| formula | system | method | remark | result |
|---|---|---|---|---|
| a-Si3N4 surface bearing 4.3 NH2 groups and 4.3 NH groups per nm² | reaction [C6H5O]* + MoCl5 → Cl* + [C6H5O]MoCl4 at a full inhibitor layer of phenol (bound by phenol → C6H5O* + H*; 1.7 per nm²), surface cell area 1.16 nm² | HSE06-D3(BJ)//r2SCAN+rVV10 | not checked against measurements; from a constrained structure, not a true saddle; its edge-sharing tetrahedra may be unusually reactive; its electronic state is in doubt; one patch of a glass that a learned potential made; the slab has a lower form | saddle-point energy relative to the isolated reactants 0.44 eV; E_TS − E_IS, with the adsorbed state as initial state (IS) 2.18 eV |
| a-MoO3 with 4.1 OH/nm² (Mo native oxide model) | bis(ethylcyclopentadienyl)ruthenium adsorbed on a full inhibitor layer of acetic acid (bound by AcOH + OH* → C2H3O2* + H2O; 4.1 per nm²), surface cell area 1.46 nm² | transition-state theory on rev-vdW-DF2//r2SCAN+rVV10 | not checked against measurements; a structure isn't fully relaxed; its electronic state is in doubt; one patch of a glass that a learned potential made; the reference layer relaxed to a lower form; with estimated vibrations | log10 of the molecular desorption rate constant in s⁻¹ at 150 °C 12.1 |
| bare (110) face of molybdenum | reaction [C4H9S]* + Si(OH)(OtBu)3 → OH* + [C4H9S]Si(OtBu)3 (Si(OH)(OtBu)3 = tris(tert-butoxy)(hydroxy)silane) at a full inhibitor layer of butanethiol (bound by BuSH → C4H9S* + ½ H2; 5.9 per nm²), 1.54 nm² supercell, gas pressure 10 Pa | transition-state theory on r2SCAN+rVV10 | not checked against measurements; a surface atom is drawn up, over an unknown barrier; an inhibitor lifts off the surface, over an unknown barrier; from a constrained structure, not a true saddle; the final products' energy is unknown; with estimated vibrations | log10 of the net rate per site in s⁻¹ at 150 °C, for this reaction in the absence of competing ones -104.3; log10 of the net rate per site in s⁻¹ at 250 °C, for this reaction in the absence of competing ones -85.1; log10 of the net rate per site in s⁻¹ at 350 °C, for this reaction in the absence of competing ones -72.0 |
| a-Al2O3 slab with 7.2 surface OH per nm² | reaction [C6H6N]* + MoO2Br2 → Br* + [C6H6N]MoO2Br at a full inhibitor layer of aniline (bound by aniline + OH* → C6H6N* + H2O; 4.5 per nm²), 1.11 nm² supercell, gas pressure 10 Pa | transition-state theory on rev-vdW-DF2//r2SCAN+rVV10 | not checked against measurements; from a constrained structure, not a true saddle; one patch of a glass that a learned potential made; the slab has a lower form; the top may be a constrained point on the way into the layer; with estimated vibrations | log k (base 10, k in s⁻¹) for the surface reaction from the adsorbed state at 400 °C -0.9 |
| a-HfO2 slab with 6.7 surface OH per nm² | reaction O-H* + HfCp(NMe2)3 → O-Hf(C5H5)(NMe2)2* + HNMe2 (HfCp(NMe2)3 = (cyclopentadienyl)tris(dimethylamido)hafnium) at a full inhibitor layer of acetic acid (bound by AcOH + OH* → C2H3O2* + H2O; 6.7 per nm²), less one molecule per cell,, 1.19 nm² supercell, gas pressure 10 Pa | transition-state theory on r2SCAN+rVV10 | not checked against measurements; a surface atom is drawn up, over an unknown barrier; from a constrained structure, not a true saddle; one patch of a glass that a learned potential made; the inhibitors move aside, over an unknown barrier; the top may be a constrained point on the way into the layer; with estimated vibrations | activation energy of the reaction from the adsorbed state, from the local Arrhenius slope at 250 °C 2.00 eV; log k (base 10, k in s⁻¹) for the surface reaction from the adsorbed state at 250 °C -11.2; log10 of the reaction probability per impingement at T = 250 °C -23.9 |
| bare (110) face of tungsten | reaction [C6H5N]H* + Ru(EtCp)2 → [C6H5N]Ru(EtCp)* + EtCpH (Ru(EtCp)2 = bis(ethylcyclopentadienyl)ruthenium) at a full inhibitor layer of aniline (bound by aniline → C6H6N* + ½ H2; 2.7 per nm²), 1.48 nm² supercell, gas pressure 10 Pa | transition-state theory on optB88-vdW//r2SCAN+rVV10 | not checked against measurements; an upper limit; assumes that the by-product leaves freely; the final products' energy is unknown; with estimated vibrations | log10 of the net rate per site in s⁻¹ at 150 °C, for this reaction in the absence of competing ones -23.9; log10 of the net rate per site in s⁻¹ at 250 °C, for this reaction in the absence of competing ones -19.7; log10 of the net rate per site in s⁻¹ at 350 °C, for this reaction in the absence of competing ones -16.8 |
| a-SiO2 slab with 4.1 surface OH per nm² | reaction C6H15Si* + H2O → C6H16OSi + H* at a full inhibitor layer of butyl(dimethylamino)dimethylsilane (bound by SiMe2(nBu)(NMe2) + H* → SiC6H15* + C2H7N; 2.1 per nm²), surface cell area 1.45 nm² | ωB97M-V//r2SCAN+rVV10 | r2SCAN+rVV10 missed its lab check on layers' densities and losses; a higher saddle may lie on the way; one patch of a glass that a learned potential made; the slab has a lower form | E_TS − E_IS, with the adsorbed state as initial state (IS) 1.43 eV; saddle-point energy relative to the isolated reactants 0.95 eV |
| bare (111) face of copper | reaction Ir(MeCp)(chd) → C12H14Ir* + H* (by C-H scission; Ir(MeCp)(chd) = (1,3-cyclohexadiene)(methylcyclopentadienyl)iridium), surface cell area 0.88 nm² | rev-vdW-DF2//r2SCAN+rVV10 | not checked against measurements | energy change from isolated reactants to adsorbed products, surface annealed -0.31 eV |
| bare cubic TaN(100), distorted | reaction HfCp(NMe2)3 → C11H22HfN3* + H* (by C-H scission, on the surface's metal atoms; HfCp(NMe2)3 = (cyclopentadienyl)tris(dimethylamido)hafnium), surface cell area 1.54 nm² | rev-vdW-DF2//r2SCAN+rVV10 | not checked against measurements; a structure isn't fully relaxed; its electronic state is in doubt; the ideal slab's distortion is peculiar to this cell | energy change of reaction from isolated reactants to adsorbed products -3.35 eV |
| amorphous Ta2O5 with 4.7 OH per nm², carrying the product of Ru(PhEt)(Et-chd) → RuC8H12* + C8H10* (and then C8H10 leaves to the gas) | reaction Ru(Et-chd)* + H2 → RuH(Et-chd·H)*, 1.27 nm² supercell, gas pressure 10 Pa | transition-state theory on r2SCAN+rVV10 | not checked against measurements; a barrierless path may exist; a lower path may exist; includes a rearrangement of the surface; one patch of a glass that a learned potential made; the precursor's own reaction is doubtful; the slab has a lower form; with estimated vibrations | log10 of the prefactor of the reaction from the adsorbed state in s⁻¹ at 250 °C 13.3; log k (base 10, k in s⁻¹) for the surface reaction from the adsorbed state at 250 °C 6.4 |
| disordered RuO2 layer on Ru(0001), with 3.8 OH per nm² (a model of ruthenium's native oxide) | reaction [C4H9S]* + MoCl5 → Cl* + [C4H9S]MoCl4 at a full inhibitor layer of butanethiol (bound by BuSH + OH* → C4H9S* + H2O; 3.8 per nm²), less one molecule per cell,, 1.57 nm² cell, gas at 10 Pa | transition-state theory on optB88-vdW//r2SCAN+rVV10 | not checked against measurements; from a constrained structure, not a true saddle; its electronic state is in doubt; one patch of a glass that a learned potential made; the reference layer relaxed to a lower form; with estimated vibrations | log10 of the reaction probability per impingement at T = 400 °C -1.7 |
| TiN(111) covered by a full O layer sitting where the next N layer would be, one-third H-terminated, with the O-MoF5* formed by O-H* + MoF6 → O-MoF5* + HF | H2 adsorbed, surface cell area 0.93 nm² | r2SCAN+rVV10 | not checked against measurements | adsorption energy for molecular (undissociated) adsorption, negative if favorable -0.11 eV |
| Co native oxide surface model: wurtzite CoO(0001), 5.7 OH/nm², all bridging | reaction O-H* + Mo(cht)(CO)3 → O-Mo(CO)3(cht·H)* (Mo(cht)(CO)3 = tricarbonyl(cycloheptatriene)molybdenum), surface cell area 1.40 nm² | rev-vdW-DF2//r2SCAN+rVV10 | r2SCAN+rVV10 missed its lab check on barriers; this method nearly closes the oxide's gap | saddle-point energy relative to the isolated reactants 0.16 eV |
| bare (0001) face of ruthenium | tricarbonyl(trimethylenemethane)ruthenium adsorbed on a full inhibitor layer of (3-aminopropyl)triethoxysilane (bound by APTES → SiC9H22NO3* + ½ H2; 1.3 per nm²), surface cell area 1.57 nm² | transition-state theory on r2SCAN+rVV10 | not checked against measurements; it binds more strongly between the inhibitors; with estimated vibrations | E_a(molecular desorption, 250 °C) in the Arrhenius rate law 0.50 eV; lg(A/s⁻¹) for desorption of the undissociated molecule, T = 250 °C 17.6; log10 of the molecular desorption rate constant in s⁻¹ at 150 °C 11.6; log10 of the molecular desorption rate constant in s⁻¹ at 250 °C 12.7 |
| bare (0001) face of cobalt | reaction Ru(EtCp)(NC4H4) → C11H12NRu* + H* (by C-H scission; Ru(EtCp)(NC4H4) = (ethylcyclopentadienyl)(pyrrolyl)ruthenium), 0.84 nm² supercell, gas pressure 10 Pa | transition-state theory on r2SCAN+rVV10 | this method missed its lab check on sticking probabilities; a higher saddle may lie on the way; crowded by its periodic images; the adsorbed molecule has a nearly broken bond | activation energy of the reaction from the adsorbed state, from the local Arrhenius slope at 250 °C 1.15 eV; log10 of the prefactor of the reaction from the adsorbed state in s⁻¹ at 250 °C 12.9; log k (base 10, k in s⁻¹) for the surface reaction from the adsorbed state at 250 °C 1.9 |
| AlN(0001), with NH2 on three in four of the top Al atoms and NH3 on the rest | reaction Mo(PhEt)2 → Mo(PhEt)* + PhEt (Mo(PhEt)2 = bis(ethylbenzene)molybdenum), 1.00 nm² cell, gas at 10 Pa | transition-state theory on HSE06-D3(BJ)//r2SCAN+rVV10 | r2SCAN+rVV10 missed its lab check on sticking probabilities; a higher saddle may lie on the way; a lower path may exist; a structure isn't fully relaxed; an unconfirmed saddle; from a constrained structure, not a true saddle; its electronic state is in doubt; the polar slab has an unscreened field | log10 of the net rate per site in s⁻¹ at 150 °C, for this reaction in the absence of competing ones -14.5; log10 of the net rate per site in s⁻¹ at 250 °C, for this reaction in the absence of competing ones -11.7; log10 of the net rate per site in s⁻¹ at 350 °C, for this reaction in the absence of competing ones -9.7; log10 of the net rate per site in s⁻¹ at 450 °C, for this reaction in the absence of competing ones -8.3 |
| Si0.5Ge0.5(100):OH,H with OH on Si and H on Ge in each dimer, alternating sides along the row | reaction O-H* + Hf(NMe2)4 → O-Hf(NMe2)3* + HNMe2 (Hf(NMe2)4 = tetrakis(dimethylamido)hafnium) at a full inhibitor layer of (dimethylamino)trimethylsilane (bound by SiMe3(NMe2) + H* → SiC3H9* + C2H7N; 3.3 per nm²), less one molecule per cell,, surface cell area 1.22 nm² | optB88-vdW//r2SCAN+rVV10 | not checked against measurements; one random arrangement of the alloy | energy change of reaction from isolated reactants to adsorbed products -1.32 eV; reaction energy from the separated reactants to the separated products -1.45 eV |
| bare Si-Co-Si-terminated CoSi2(111) surface | reaction MoF6 → MoF5* + F*, surface cell area 1.10 nm² | RPBE//r2SCAN+rVV10 | r2SCAN+rVV10 missed its lab check on barriers; a higher saddle may lie on the way; a lower path may exist; a structure isn't fully relaxed; other bonds change too; the saddle covers only part of the step; the saddle may be that of another motion | saddle-point energy relative to the isolated reactants -0.54 eV |
| bare (110) face of tantalum | HfCl4 adsorbed on a full inhibitor layer of aniline (bound by aniline → C6H6N* + ½ H2; 2.4 per nm²), surface cell area 1.23 nm² | transition-state theory on r2SCAN+rVV10 | not checked against measurements; with estimated vibrations | E_a(molecular desorption, 250 °C) in the Arrhenius rate law 0.94 eV; lg(A/s⁻¹) for desorption of the undissociated molecule, T = 250 °C 17.9; log10 of the molecular desorption rate constant in s⁻¹ at 150 °C 6.7; log10 of the molecular desorption rate constant in s⁻¹ at 250 °C 8.9; log10 of the molecular desorption rate constant in s⁻¹ at 350 °C 10.3 |
| (0001) face of 4H-SiC with a single hydrogen atom on every outermost silicon | reaction Mo(PhEt)2 → Mo(PhEt)* + PhEt (Mo(PhEt)2 = bis(ethylbenzene)molybdenum), surface cell area 0.98 nm² | r2SCAN+rVV10 | this method missed its lab check on barriers; a lower path may exist; a structure isn't fully relaxed; on the hexagonally stacked one of this polytype's two terraces | saddle-point energy relative to the isolated reactants 1.45 eV |
| a-InGaZnO4 slab with 6.9 surface OH per nm² | methoxo(methyl)bis(methylcyclopentadienyl)hafnium adsorbed, surface cell area 1.16 nm² | transition-state theory on ωB97M-V//r2SCAN+rVV10 | not checked against measurements; one patch of a glass that a learned potential made; the slab has a lower form | E_a(molecular desorption, 250 °C) in the Arrhenius rate law 1.54 eV; log10 of the molecular desorption rate constant in s⁻¹ at 150 °C 3.8; log10 of the molecular desorption rate constant in s⁻¹ at 250 °C 7.3; log10 of the molecular desorption rate constant in s⁻¹ at 350 °C 9.7; log10 of the molecular desorption rate constant in s⁻¹ at 450 °C 11.4 |
| hydroxylated hexagonal La2O3(0001) (10.0 OH/nm²) | reaction [C6H6N]* + HfCl4 → Cl* + [C6H6N]HfCl3 at a full inhibitor layer of aniline (bound by aniline + OH* → C6H6N* + H2O; 3.3 per nm²), surface cell area 1.20 nm² | ωB97M-V//r2SCAN+rVV10 | not checked against measurements; in the adsorbed product the ligand only bridges to the surface; other bonds change too; the slab has a lower form; the surface has many forms, and lower ones may exist | energy change of reaction from isolated reactants to adsorbed products -1.35 eV |